Task: estimate the LAK ΔSCF on r²SCAN geometries result for an O atom (bonded to 1 Zr at 1.90 Å and 1 W at 1.91 Å with an angle of 142°; 1.7 Å into the orthorhombic Hf0.5Zr0.5O2 from the electrode's outer plane that the polarization points away from) in a stack of slab of orthorhombic Hf0.5Zr0.5O2 between the (001) faces of two tungsten electrodes (remark: atoms' shifts narrowly missed their lab check; one small model of the interface; the oxide's binding energies are probably too high).
Answer: O 1s core-electron binding energy (CEBE) from the Fermi level, with one-line calibration to experiment 530.81 eV

Task: estimate the r²SCAN on r²SCAN+rVV10 geometries result for the reaction Si-N + H2 → Si-H + H-N of one molecule with one Si-N bond in a-SiCN:H with 39 at.% H (modeled as Si36N22C28H54) (attack at Si bearing 3 N and 1 C, one 1.78 Å bond chosen as representative, leaving N attached to 3 Si with its other bonds 120° and 125° from it) (remark: not checked against measurements; the glass is a bond-switching model).
Answer: initial-state energy (molecule next to the bond) referenced to the free gas and the bare glass 0.03 eV

Task: estimate the HSE06 ΔSCF on r²SCAN geometries result for an In atom (with a share of the trapped electrons; neighbours O at 2.07, 2.13, 2.14 and 2.40 Å; nearest metal In at 2.85 Å; 2.9 Å from the defect) at interstitial H (charge -1; as a hydroxyl; nearest metals In at 2.7 Å, In at 2.8 Å, In at 2.9 Å, In at 3.0 Å and In at 3.1 Å) in In2O3 in the amorphous phase (remark: not checked against measurements; a learned potential made the glass; it may ionize in a larger cell; metals trap two of the electrons, and in HSE06 such forms are almost never as stable as charge +1; without the cell's charged background, about 0.2 eV higher per unit of positive charge).
Answer: ΔBE(In 3d) relative to the In mean in the defect-free film -0.35 eV

Task: estimate the harmonic transition-state theory on optB88-vdW//rev-vdW-DF2 result for the reaction Co(CH3N(CH3)CH2CHN(CH3)CH3)* → Co* + CH3N(CH3)CH2CHN(CH3)CH3* on Co(0001) (remark: the same calculation in rev-vdW-DF2 missed its lab check on barriers).
Answer: log₁₀ of the forward rate constant kf (s⁻¹) at 200 °C 3.7, log₁₀ of the forward rate constant kf (s⁻¹) at 300 °C 5.4, log₁₀ of the forward rate constant kf (s⁻¹) at 400 °C 6.5 and log10 of the reverse rate constant in s⁻¹ at 300 °C, per site at unit coverages 7.0

Q: What does rev-vdW-DF2//r²SCAN+rVV10 give for pyridine adsorbed on a-HfO2 slab with 6.7 surface OH per nm² (supercell area of 1.19 nm²) (remark: not checked against measurements; one patch of a glass that a learned potential made)?
A: The ΔE_ads for the molecularly adsorbed state (negative = stable) is -1.19 eV.

Q: What does HISS give for the point defect Vac_O in corundum (alumina) (total magnetization (μB): 0 for q = +2, 1 for q = +1) (remark: such values missed their lab check)?
A: The relaxation energy in charge state +2, from the equilibrium geometry of charge state +1 is 1.66 eV, the Huang–Rhys factor S for relaxation in charge state +2 from the geometry of charge state +1 is 26, the ħω_eff, charge state q = +2, along the +2/+1 configuration coordinate is 56 meV, the relaxation energy in charge state +1, from the equilibrium geometry of charge state +2 is 1.64 eV, the Huang–Rhys factor S for relaxation in charge state +1 from the geometry of charge state +2 is 26 and the ħω_eff, charge state q = +1, along the +2/+1 configuration coordinate is 56 meV.

Q: What does r²SCAN+rVV10//rev-vdW-DF2 give for the reaction OCHC(O)O* → CHC(O)O* + O* on Cu(111) (remark: not checked against measurements)?
A: The reaction energy relative to isolated adsorbed species, without coadsorbate interactions is 0.57 eV.

Task: estimate the RPBE//rev-vdW-DF2 result for CH adsorbed on I-precovered Rh(111) with 4.0 I atoms per nm² (A = 1.01 nm²) (remark: the same calculation in rev-vdW-DF2 missed its lab check on clean surfaces).
Answer: energy of formation from CH4(g) and H2(g) 1.37 eV and coverage-induced change in adsorption energy from the clean surface (positive if weaker) 0.35 eV

Task: estimate the r²SCAN+rVV10 result for trimethylaluminium adsorbed on a full inhibitor layer of aniline (bound by aniline → C6H6N* + ½ H2; 1.9 per nm²) on bare ruthenium(0001) (supercell area of 1.57 nm²) (remark: not checked against measurements).
Answer: ΔE_ads for the molecularly adsorbed state (negative = stable) -1.56 eV

Task: estimate the HSE result for Te_Si-Vac_Si in Si (silicon) (charge -1, spin 1/2, about Cs symmetry, nucleus: Si with 4 Si at 2.36 Å, 4.01 Å from the atom with the most spin, mean of 2 alike) (remark: the isotropic part lacks core polarization).
Answer: ²⁹Si isotropic hf coupling (Axx + Ayy + Azz)/3 -12.4 MHz and anisotropic HF interaction constant b for ²⁹Si (defined by A∥ = a + 2b) -2.35 MHz

Task: estimate the r²SCAN result for V_O in a-Ga-Zn-O (Ga:Zn = 1:1) (162-atom model no. 7, EF = E_CBM, chemical potential from ½O2) (remark: a learned potential made the glass; not checked against measurements).
Answer: defect formation energy at the lowest-energy site, q = +2 2.89 eV and defect formation energy at the lowest-energy site, q = 0 3.14 eV

Q: What does rev-vdW-DF2 give for Al(CH3)Cl2 on the (321) surface of molybdenum (remark: some starts fell apart, so it may be short-lived)?
A: The shortest Al–Mo bond length between adsorbate and surface is 2.64 Å, the shortest Cl–Mo bond length between adsorbate and surface is 2.58 Å, the length of the Al–C bond in the adsorbed state is 2.00 Å, the maximum C-H bond length within the adsorbate is 1.12 Å and the maximum Al-Cl bond length within the adsorbate is 2.46 Å.

Q: What does ωB97M-V without VV10//ωB97X-D3(BJ) give for gaseous HfOI2 (name: diiodooxohafnium)?
A: The permanent dipole moment is 2.04 D.

Q: What does ωB97X-D3(BJ) give for gaseous SnF(OH)⁺ (doublet, cation of: fluoro(hydroxo)tin)?
A: The Sn–F distance is 1.871 Å, the Sn–O distance is 1.931 Å and the θ_F-Sn-O is 111 degrees.

Q: What does HSE06 ΔSCF on r²SCAN geometries give for a Zn atom (with a share of the trapped electrons; neighbours O at 1.97, 1.97 and 2.20 Å; nearest metal Zn at 2.47 Å; 3.68 Å from the defect) at interstitial H (charge -1; as a hydroxyl; nearest metals Ga at 2.5 Å, Ga at 2.6 Å, Ga at 2.6 Å, In at 2.7 Å and Ga at 3.4 Å) in amorphous In-Ga-Zn oxide (In:Ga:Zn = 1:2:1) (remark: not checked against measurements; a learned potential made the glass; metals trap two of the electrons, and in HSE06 such forms are almost never as stable as charge +1; includes a lasting rearrangement of the glass; without the cell's charged background, about 0.2 eV higher per unit of positive charge)?
A: The ΔBE(Zn 2p) relative to the Zn mean in the defect-free film is -0.40 eV.

Q: What does r²SCAN give for Ni occupying Al sites at the coincidence-lattice interface of NiAl(110) against Ta-terminated TaN(0001) (WC structure) (1 antisite/1.51 nm², 13:20 surface-cell match, twist angle 16.1°, strain in TaN of 1.5% and -0.6%) (remark: this method missed its lab check; an idealized interface, with no sites tried inside the TaN; the host has moments that may be an artifact; the conductor would break within itself first)?
A: The Rice–Wang cohesion change ΔW_sep per antisite atom on the TaN fracture surface (negative means embrittling, positive means strengthening) is 2.02 eV and the change in the work of separation per unit area, antisite atom on the TaN fracture surface is 0.21 J/m^2.

Task: estimate the HSE06-D3(BJ)//r²SCAN+rVV10 result for the reaction GeH4 → GeH3* + H* (opening one of the surface's Si-Ge bonds) on dimerized (100) face of Si0.5Ge0.5 (2×1 reconstruction, every dimer atom singly H-terminated) (supercell area of 1.22 nm²) (remark: not checked against measurements; one random arrangement of the alloy).
Answer: adsorbed-product state energy with respect to the isolated reactants -0.49 eV

Task: estimate the scalar-relativistic PBE0 result for the Y + Tc system (two neutral atoms in free space) (lowest-lying state found, classical elastic scattering, repulsive part of the interaction, vs. relative kinetic energy) (remark: not checked against measurements).
Answer: diffusion cross section at 100 eV 4.47 Å², diffusion cross section at 300 eV 2.99 Å², diffusion cross section at 1000 eV 1.71 Å² and diffusion cross section at 3000 eV 0.889 Å²

Task: estimate the r²SCAN result for (In, Nb) co-doped monoclinic Hf0.5Zr0.5O2 (P21/c) with 12.5% In and 12.5% Nb on the cation sites (fully relaxed Hf12Zr12In4Nb4O64 supercell, one special quasi-random structure) (remark: not checked against measurements).
Answer: relative energy with respect to the ferroelectric Pca2_1 phase -42.0 meV per formula unit

Task: estimate the HSE06 (partly with r²SCAN force constants) + T-matrix and Boltzmann transport result for the point defect S_As in c-boron arsenide (q = +1, without phonon-carrier scattering) (remark: the same calculation in r2SCAN missed its lab check on dopants that give free carriers).
Answer: lattice thermal conductivity κL (300 K, 1e17 defects/cm³) 1610 W/m-K, lattice thermal conductivity at 300 K for a defect concentration of 1 × 10¹⁸ cm⁻³ 1450 W/m-K, κ_lat(300 K) at a defect concentration of 1×10¹⁹ cm⁻³ 826 W/m-K, κ_latt(300 K) at a defect concentration of 1×10²⁰ cm⁻³ 269 W/m-K and phonon thermal conductivity at 300 K and a defect density of 1 × 10²¹ cm⁻³ 100 W/m-K

Q: What does HSE06 ΔSCF on r²SCAN geometries give for a Ga atom (neighbours O at 1.82, 1.85 and 1.86 Å; H at 1.60 Å; nearest metal Ga at 3.05 Å; 1.6 Å from the defect) at interstitial H (charge -1; as H on metal; nearest metals Ga at 1.6 Å, In at 1.9 Å, Ga at 2.7 Å, In at 2.9 Å and Ga at 3.0 Å) in amorphous In-Ga oxide (In:Ga = 1:1) (remark: not checked against measurements; a learned potential made the glass; usually not the lowest form at this charge; without the cell's charged background, about 0.2 eV higher per unit of positive charge)?
A: The ΔBE(Ga 2p) relative to the Ga mean in the defect-free film is -0.15 eV.

Q: What does ωB97X-D3(BJ) give for an intermediate of the gas-phase ligand exchange Ru(EtCp)(dmpd) + AlH3 → RuH(EtCp) + AlH2(dmpd) (singlet, with both the old and the new bonds; dmpd: 2,4-dimethylpentadienyl)?
A: The Al–C distance (bond formed in the reaction) is 1.97 Å and the Mayer bond order of the new Al–C bond made by the reaction is 1.06.

Task: estimate the transition-state theory on r²SCAN+rVV10 result for the reaction O-H* + Ru(tmm)(CO)3 → O-Ru(CO)3(tmm·H)* (Ru(tmm)(CO)3 = tricarbonyl(trimethylenemethane)ruthenium) at a full inhibitor layer of acetylacetone (enol) (bound by Hacac + OH* → C5H7O2* + H2O; 2.0 per nm²) on a-TiO2 slab with 4.1 surface OH per nm² (10 Pa gas pressure, 1.46 nm² cell) (remark: not checked against measurements; from a constrained structure, not a true saddle; one patch of a glass that a learned potential made; with estimated vibrations).
Answer: Arrhenius activation energy of the surface reaction starting from the adsorbed state at 250 °C 1.45 eV, log10(A / s⁻¹) for the reaction from the adsorbed state at 250 °C 12.7, log10 of the surface reaction rate constant relative to the adsorbed state, k in s⁻¹, T = 250 °C -1.2, decadic logarithm of the reverse reaction rate constant, k in s⁻¹, at 250 °C 4.8 and log10 of forward reaction events per site per second at 250 °C, disregarding the reverse reaction -7.6

Q: What does r²SCAN-D4//ωB97X-D3(BJ) give for gas-phase negative ion formation via e⁻ + SbCl2Br → SbClBr⁻ + Cl (remark: not checked against measurements; a ground state's spin is unsure)?
A: The thermochemical threshold at 0 K is 1.43 eV.